PET-OMAD-S+D3(BJ) (machine-learned potential) predicts that MgBa2H6 (Fm-3m, #225) has a volume of 13.5 Å³ per atom.
SCAN gives CsRb2Au3Bi2 (R-3m) a volume of 35.2 Å³ per atom.